Calculated properties

Fe5Co4Ge in C2/m
functional: DFT-r2SCAN
m(Ge): -0.04 Bohr magnetons

Tl2MoO4 in C2
functional: DFT-r2SCAN
r2SCAN E_g w/o SOC: 3.51 eV

Rb2HfTeO6 in Fm-3m
functional: DFT-r2SCAN
occupation n_5p per Te atom: 1.3
Te 5p-band center vs. VBM (occupied states): -5.47 eV
occupation n_2p per O atom: 5.1
O 2p-band center vs. VBM (occupied states): -2.09 eV

RbTl2I3 in I4/mmm
functional: r2SCAN+rVV10
electron effective mass m*: 0.42 m₀

GeSiSe3 in P-31m
functional: r2SCAN+rVV10
absorption cross section per particle volume (C_abs/V) for a small sphere immersed in water, 400 to 700 nm: 7.8 μm²/μm³
absorption cross section per particle volume (C_abs/V) for a small sphere immersed in water, 700 to 1350 nm: 3.9 μm²/μm³

YIr2Al3 in P6/mmm
functional: DFT-r2SCAN
yttrium electric field gradient (V_zz): 13.6 ×10²¹ V/m²
asymmetry parameter η of the Y EFG tensor: 0.00
aluminum electric field gradient (V_zz): 3.93 ×10²¹ V/m²
asymmetry parameter η of the Al EFG tensor: 0.80
unsigned quadrupole coupling constant (QCC) of Al: 13.9 MHz
frequency of the uppermost Al NQR line: 3.81 MHz

ScHf2Ru3 in P4/mmm
functional: DFT-r2SCAN
remark: metallic, and in good metals electrons carry most of the heat
B/G: 1.98
longitudinal wave velocity: 5.21 km/s
transverse wave speed c_T: 2.86 km/s
mean sound speed: 3.19 km/s
Θ_D: 372 K
lower limit of lattice thermal conductivity: 0.93 W/m·K

zinc monoarsenide in Imm2
functional: DFT-r2SCAN
plasma frequency ω_p: 5.61 eV
rms band velocity at the Fermi level: 9.78 ×10⁵ m/s
bulk resistivity × electron mean free path: 18.3 ×10⁻¹⁶ Ω m²
lowest Drude plasma frequency: 1.75 eV
maximum Drude plasma frequency: 8.99 eV
ρλ along the most favorable axis: 8.63 ×10⁻¹⁶ Ω m²